Calculated properties

amorphous 1:1:2 indium-gallium-zinc oxide, In atom (bonded to 5 O; to 6 O without the defect; 2.27 Å from the defect) at an O vacancy (charge +2; the missing O was bonded to 2 In, 1 Ga and 1 Zn; nearest metals In at 2.3 Å, Zn at 2.5 Å, Ga at 2.8 Å, In at 2.8 Å and Ga at 3.0 Å) by HSE06 on r2SCAN geometries (remark: such values missed their lab check, which had only other elements; a learned potential made the glass) => nuclear quadrupole interaction constant C_Q(¹¹⁵In) 229 MHz
Tm-doped polar orthorhombic HfO₂ (Pca2₁) with Tm on 12.5% of cation sites and charge-compensating vacancies on 3.12% of O sites, stress-free, one SQS (Hf₂₈Tm₄O₆₂), homogeneous switching, polar layers become spacers and spacers become polar by HSE06 on r2SCAN+rVV10 geometries (remark: 4f levels left out) => calculated E_gap (at the transition state) 5.57 eV
amorphous InGaZnO4, reaction Ga-O + H2O → Ga-OH + H-O of one molecule with one Ga-O bond, at one 1.84 Å bond picked as typical, with the attacked Ga bonded to 4 O, and the leaving O to 2 Ga and 1 Zn at angles of 115° and 122° to the bond by r2SCAN on r2SCAN+rVV10 geometries (remark: barely checked against measurements; a learned potential made the glass; other bonds change too; probably about 0.2 eV too low, to judge by coupled cluster on molecules; the search is unsure in glasses with a metal; includes the molecule's move from another atom, where it may react more easily; the attacked bond doesn't fully break; a higher saddle may lie on the way) => ETS − E(lowest state of the molecule beside the bond) 1.12 eV
In-Zn-O in the amorphous phase (In:Zn at. ratio 2:1), In atom (bonded to 5 O; 3.76 Å from the defect) at interstitial H (charge -1; as H on metal; nearest metals In at 1.8 Å, In at 1.8 Å, In at 3.2 Å, In at 3.5 Å and In at 3.6 Å) by HSE06 on r2SCAN geometries (remark: such values missed their lab check, which had only other elements; a learned potential made the glass; usually not the lowest form at this charge; includes a lasting rearrangement of the glass) => nuclear quadrupole interaction constant C_Q(¹¹⁵In) -123 MHz
a free-standing (001) film of 6 cation layers cut from antipolar orthorhombic (Pbca) Hf0.5Zr0.5O2, indexed on a 10.0 × 5.2 × 5.1 Å cell, Hf and Zr in alternate planes, bare, doped with 1 Ti for Hf per 53 Å² cell, dopants in the middle layers by r2SCAN+rVV10 (remark: not checked against measurements) => E_sol (from rutile TiO₂, releasing m-HfO₂) 0.469 eV per Ti, magnitude of the doping-induced change in the vacuum-level step 0.01 eV
outward migration of N at the Si-terminated (021) surface of C49-TiSi₂, axes a < c < b, the most weakly bound atom of an adsorbed layer of 9.8 N atoms/nm² (8 per cell), with the others left on the surface, from its most stable site up to 2.37 Å deep to that on the surface by rev-vdW-DF2 (remark: not checked against measurements; the real surface would probably be partly covered by its own adatoms; the layer reconstructs the surface, and other reconstructions may be lower; a whole plane shifted sideways, so it may depend on the slab's size; a lower route may have been missed; the highest saddle may be that of a move along the surface; rough, as the saddle is mainly a motion of other atoms) => ZPE(TS) − ZPE(IS) -0.03 eV, attempt frequency ν0 (T = 300 °C) 8.3e+12 s⁻¹
gas-phase dissociative ionization e⁻ + Sc(iPr)Cl2 → Sc(iPr)Cl⁺ + Cl + 2 e⁻ by r2SCAN-D4//ωB97X-D3(BJ) (remark: not checked against measurements) => thermodynamic threshold energy at 0 K 11.13 eV
InAl3As4 (P-43m), Ir on In's site, an ordered alloy by DFT-r2SCAN (remark: this charge state isn't settled) => Bader charge on Ir for defect charge state q = 0 -0.19 e, Bader charge on Ir for defect charge state q = -1 -0.22 e
3-atom Nb nanocluster on the CH₃-capped Si(111) surface, one CH₃ per top Si atom, putative global minimum, unreacted with the surface by rev-vdW-DF2 (remark: the same calculation in r2SCAN+rVV10 missed its lab check; rests on an intact structure that is metastable against reacting with the surface; the program warned about an electronic state) => average energy per atom needed to remove all atoms of the cluster from the surface to vacuum as free atoms 3.51 eV
a free-standing (0001) film of 7 cation layers cut from wurtzite (P63mc) ZnO, 2×2 cell, with 2 × (OH⁻ added on the positive face and H⁺ added on the negative face), doped with 2 N for O and 1 O vacancy per 36 Å² cell, dopants in the outermost cation layer at the polarization's positive face by r2SCAN+rVV10 (remark: not checked against measurements; sensitive to the arrangement of H) => ΔE_vac(doped) − ΔE_vac(undoped) with ΔE_vac taken as positive minus negative polar face 0.61 eV
gas-phase dissociative electron attachment e⁻ + Si(OMe)3(dmae) → Si(OMe)3 + dmae⁻, dmae: 2-dimethylaminoethoxo by B2GP-PLYP-D3(BJ)//ωB97X-D3(BJ) (remark: not checked against measurements) => thermodynamic threshold energy at 0 K 3.58 eV
ferroelectric lithium tantalate (R3c), Mn_Li by DFT-HSE06 (remark: this charge state isn't settled) => nearest-neighbour distance dNN of Mn (neighbour: O), charge +6 1.85 Å, Mn displacement from the ideal lattice site, charge state +6 0.41 Å, nearest-neighbour distance dNN of Mn (neighbour: O), charge +5 1.86 Å, Mn displacement from the ideal lattice site, charge state +5 0.38 Å, nearest-neighbour distance dNN of Mn (neighbour: O), charge +4 1.86 Å, Mn displacement from the ideal lattice site, charge state +4 0.33 Å
wurtzite gallium nitride (P6₃mc), P_N–v_N pair, charge +3, Cs symmetry, local vibrational mode: the highest of 3, in a phonon gap by HSE06 at r2SCAN's lattice (remark: its lab check passed, but had no case like this) => ν_harm 510 1/cm
gas-phase NH₃⁺ formation via e⁻ + Ru(CO)₃(NH₃) → Ru(CO)₃ + NH₃⁺ + 2e⁻ by CCSD(T)//ωB97X-D3(BJ) (remark: not checked against measurements; some of this molecule's thresholds have a large triples correction) => thermodynamic threshold energy at 0 K 11.64 eV
MgZn3Se4 (P-43m), Zr on Mg's site, an ordered alloy by r2SCAN with HSE06 band edges (remark: such peaks were too low in GaN) => photoluminescence peak energy for radiative recombination of a valence-band hole with the defect in charge state +1 1.24 eV
(Bi, H) co-doped rutile TiO₂ (1 Ti-site Bi and 1 interstitial H in 16 f.u.), lowest-energy configuration found, relaxed to zero stress, space group P1, ideal rutile axes with a ≤ b, single domain at 0 K and constant strain by r2SCAN+rVV10 with PBEsol's Born charges and ε∞ (remark: this method missed its lab check; the rutile cell can't hold a distortion that may lower it; a very soft mode makes the permittivity uncertain along one axis; functionals disagree on how polar it is; the cell is polar, so this may be a frozen ferroelectric's response; undoped rutile TiO2 comes out much too soft) => minimum eigenvalue of the total (electronic + ionic) dielectric tensor 154, intermediate principal static dielectric constant 321, largest eigenvalue of the static dielectric tensor 510
gaseous GeH3(NHMe), name: (methylamino)germane by binary-encounter-Bethe (BEB) theory on G0W0 levels//ωB97X-D3(BJ) (remark: not checked against measurements) => kiz (Maxwellian, Te = 2 eV) 2.8e-16 m³/s, kiz (Maxwellian, Te = 3 eV) 2.2e-15 m³/s, kiz (Maxwellian, Te = 5 eV) 1.5e-14 m³/s, kiz (Maxwellian, Te = 10 eV) 7.5e-14 m³/s
bare Ru(0001) surface, band of the symmetric Ru-Al stretch of Al bonded to C, O and three Ru (mixed with the skeletal bend at Al bonded to C, O and three Ru; motion of the slab's own bonds; one mode per cell) at the reacting site after the step AlMe2(OiPr) → AlMe(OiPr)* + Me*, supercell cross-section 1.0 nm² by rev-vdW-DF2 (remark: the product may have lower forms) => average length of the stretching bonds 2.584 Å
fluorinated α-Al₂O₃(0001) with 10.2 F/nm², reaction Al* + F* + HNMe2(g) → Al(NMe2)* + HF(g) at a top Al atom (originally bonded to 3 F and 3 O), with surface reconstruction, 1.37 nm² surface cell by RPBE//r2SCAN+rVV10 (remark: not checked against measurements; the surface has many rebuilt forms, and lower ones may exist) => energy change on ligand uptake 0.41 eV
Ga-Zn-O in the amorphous phase (Ga:Zn at. ratio 1:2), O atom (bonded to 1 Ga and 3 Zn; 2.97 Å from the defect) at an O vacancy holding one H (charge +1; as H on metal; the missing O was bonded to 1 Ga and 3 Zn; nearest metals Zn at 1.8 Å, Zn at 1.9 Å, Zn at 2.8 Å, Ga at 3.0 Å and Zn at 3.2 Å) by HSE06 on r2SCAN geometries (remark: such values missed their lab check; a learned potential made the glass; includes a lasting rearrangement of the glass) => NQCC C_Q for ¹⁷O -3.84 MHz
hafnon (hafnium silicate), B_Si–Hᵢ pair, charge -1, spin 1/2, about C1 symmetry, nucleus: Si with 4 O at 1.65 to 1.69 Å, 2.49 Å from the atom with the most spin by DFT-HSE06 (remark: this charge is never the stable one; the isotropic part lacks core polarization) => ²⁹Si A-tensor principal component of least magnitude -88.2 MHz, intermediate-magnitude principal value of the ²⁹Si hyperfine tensor -88.3 MHz, largest-magnitude principal component of A(²⁹Si) -135 MHz
amorphous In-Ga-Zn oxide (In:Ga:Zn = 1:3:2), Ga atom (bonded to 4 O; 1.89 Å from the defect) at an O vacancy (charge +2; the missing O was bonded to 1 In, 1 Ga and 2 Zn; nearest metals Ga at 1.9 Å, Zn at 2.3 Å, Zn at 2.3 Å, In at 2.8 Å and Zn at 3.4 Å) by LAK on r2SCAN geometries (remark: such values missed their lab check; a learned potential made the glass) => ⁷¹Ga quadrupolar coupling constant C_Q 31.3 MHz
reaction of WO₂Cl₂ with H₂O₂ to form WO₂(OOH)Cl and HCl in the gas phase by ωB97X-D3(BJ) => molar reaction entropy ΔrS at T = 298 K and p = 1 bar -16.3 J/(mol K), zero-point energy correction to the reaction enthalpy -8.9 kJ/mol
Sn substituting for Nb in amorphous Ni₆₀Nb₄₀, averaged over the different sites by PBEsol on r2SCAN geometries (remark: not checked against measurements; a learned potential made the glass; only 2 sites gave a value) => substitutional defect formation energy (bulk Sn and bulk Nb reservoirs) -0.13 eV